{"compound": "Sn2TeSe6", "space_group": "P-31m, trigonal", "method": "MS0", "electron effective mass [m0]": 0.44}